Calculated properties

[MS-B86bl] SrScAs in P4/nmm, (100) slab, 19.1 Å film: mean density of states in a window of roughly ±0.2 eV centred on EF = 0.796 states/eV per atom
[rev-vdW-DF2] Hf6CuTe2, (10-10) film, about 13 Å thick (on the ordered crystal's own axes), with Sn for the outermost Hf: mean density of states in a window of roughly ±0.2 eV centred on EF = 0.598 states/eV per atom
[vdW-DF-cx] LaPdAuGe2 in P4/nmm, (100) slab, 4.4 Å film: mean density of states in a window of roughly ±0.2 eV centred on EF = 0.730 states/eV per atom
[r²SCAN] SrAu3Si2 in C2/m, (100) slab, 21.9 Å film: mean density of states in a window of roughly ±0.2 eV centred on EF = 0.308 states/eV per atom
[HISS+SOC] PdAu2Sn2Sb2 in C2/m: mean density of states in a window of roughly ±0.2 eV centred on EF = 0.354 states/eV per atom
[mBEEF] ScPt2Si in Cmcm, (110) slab, 3.4 Å film (remark: doubtful): mean density of states in a window of roughly ±0.2 eV centred on EF = 0.423 states/eV per atom
[PBEsol] Mg3Y2Au4 in P-3m1, (11-20) slab, 9.5 Å film (remark: doubtful): mean density of states in a window of roughly ±0.2 eV centred on EF = 0.621 states/eV per atom
[PBEsol] Zr3NbPd2 in P4/mmm, (110) surface, 9.5 Å film: mean density of states in a window of roughly ±0.2 eV centred on EF = 1.355 states/eV per atom